When triclinic Cs$_{4}$Tl$_{4}$Te$_{4}$SeS (P$\bar{1}$, no. 2) is calculated with DFT (r2SCAN), the calculated band gap is 0.0 eV.
We ran SevenNet-l3i5 (machine-learned potential) on Nb3Cr (P4/mmm) (remark: without LO-TO splitting) and found that its highest-frequency Γ mode without LO–TO splitting is 247 cm-1.
When Mg2CuInSe4 (P1) (P1 order with 50% unlike pairs) is calculated with DFT (LDA) (remark: doubtful: it includes the strain energy of another functional's geometry), the E − E(Cm order, 46% unlike pairs) is 10.11 meV atom⁻¹.
We ran HSE06+D3 on triclinic HfZr$_{2}$S$_{5}$Te (P1, no. 1) (ordering with P1 symmetry, 67% of pairs unlike) and found that its cell volume per atom is 25 Å³ per atom.